Within PBEsol, the Σ49 (9-14)[11-2] symmetric tilt grain boundary in fcc Ir (remark: not checked against measurements; the work of separation may be too high; may not be converged) is found to have a work of separation of the interface of 4.94 J m⁻².
Within B2GP-PLYP-D3(BJ)//ωB97X-D3(BJ), gaseous Ni(CO)3(SMe2) (name: tricarbonyl(dimethyl sulfide)nickel) (remark: not checked against measurements; spin-contaminated) is found to have a VDE (anion optimizes to a loose complex of fragments) of 1.14 eV.
Within HSE06 on r²SCAN+rVV10 geometries, wurtzite-type Al0.75Sc0.25N with yttrium substituted on 8.33% of the cation sites ((0001) film at +2% biaxial strain, one quasi-random Al32Sc12Y4N48 cell, uniform polarization reversal through the layered hexagonal structure) is found to have a calculated energy band gap (at the transition state) of 2.59 eV.
the CH3NH* → CH3N* + H* step on the Si-terminated RhSi(011) slab (MnP prototype, axes b < a < c) was studied in optB88-vdW//rev-vdW-DF2 (remark: the same calculation in rev-vdW-DF2 missed its lab check), where its activation energy from the adsorbed reactant equals 1.73 eV.
A Hf_{La} center in A-type lanthanum oxide (in its lowest form at each charge) was studied in HSE06 (remark: not checked against measurements), where its lowest principal elastic dipole moment at charge +1 and E_F = E_v (positive sign: defect expands the lattice) equals -5.5 eV, its elastic dipole tensor, middle principal component, q = +1, E_F at VBM, positive if the defect expands the lattice equals -5.3 eV and its P_max(q = +1, E_F = E_VBM), largest eigenvalue of the elastic dipole tensor (positive = expansion) equals 2.9 eV.
A N_{O}-N_{O} pair in IGZO (InGaZnO4) (P2/m) (with its cations ordered, in its lowest form at each charge) was studied in HSE06 (remark: the supercell may bias an open shell's anisotropy; its two charges lie on unlike sites or axes; a charge isn't stable at this strain; not checked against measurements), where its defect level E(+1/-1) − E_v, hydrostatic strain with ΔV/V₀ = +1.5% equals 2.193 eV and its Fermi level above E_V at which the stable charge state changes between +1 and -1, with +2% biaxial strain in the (001) plane equals 2.025 eV.
Butylamine adsorbed on bare TiN(100) (1.16 nm² cell) was studied in transition-state theory on optB88-vdW//r²SCAN+rVV10 (remark: not checked against measurements), where its Arrhenius activation energy of molecular desorption at 250 °C equals 1.22 eV, its log10 of the molecular desorption rate constant in s⁻¹ at 150 °C equals 3.4, its log10 of the molecular desorption rate constant in s⁻¹ at 250 °C equals 6.2, its log10 of the molecular desorption rate constant in s⁻¹ at 350 °C equals 8.0 and its log10 of the molecular desorption rate constant in s⁻¹ at 450 °C equals 9.4.
Ga(NEt2)3 adsorbed on bare Cu(111) (coverage 0.67 per nm², intact) was studied in rev-vdW-DF2, where its length of the shortest adsorbate-to-surface Ga-Cu bond equals 2.53 Å.
The reaction Mo(NMe2)4 → Mo(NMe2)3* + NMe2* (Mo(NMe2)4 = tetrakis(dimethylamido)molybdenum) at a full inhibitor layer of bis(dimethylamino)dimethylsilane (bound by SiMe2(NMe2)2 → SiC6H17N2* + ½ H2; 2.0 per nm²) on clean Mo(110) surface (1.54 nm² cell) was studied in rev-vdW-DF2//r²SCAN+rVV10 (remark: not checked against measurements; an unconfirmed saddle; its electronic state is in doubt; the inhibitors move aside, over an unknown barrier), where its ΔE‡ relative to the separated reactants equals 1.73 eV, its E_a from the adsorbed state equals 2.20 eV and its change in transition-state energy due to the inhibitor (inhibited − uninhibited, most favorable site on each) equals 5.58 eV.
HfI4 adsorbed on bare C54-TiSi2(001) (1.57 nm² cell) was studied in transition-state theory on optB88-vdW//r²SCAN+rVV10 (remark: not checked against measurements; the slab has a lower form), where its Arrhenius activation energy of molecular desorption at 250 °C equals 4.41 eV, its log10 of the molecular desorption rate constant in s⁻¹ at 150 °C equals -33.9, its log10 of the molecular desorption rate constant in s⁻¹ at 250 °C equals -23.8, its log10 of the molecular desorption rate constant in s⁻¹ at 350 °C equals -17.0 and its log10 of the molecular desorption rate constant in s⁻¹ at 450 °C equals -12.1.
The removal of one surface atom as InH2(g) on H/InP(110) with 10.9 H atoms nm⁻² adsorbed on the originally clean surface (1.47 nm² cell) was studied in rev-vdW-DF2//r²SCAN+rVV10 (remark: not checked against measurements; a rebuilt layer, which a real surface needn't reach; an upper bound), where its lowest removal energy found among the sites, with any ligands supplied by the surface equals 3.52 eV.
Within DD-RSH-CAM, a C_{O} center in wurtzite zinc oxide (remark: the host's gap may be too wide) is found to have an acceptor ionization energy (0/-1) of 3.36 eV and a (0/-1) thermodynamic transition level below the conduction band edge of 0.58 eV.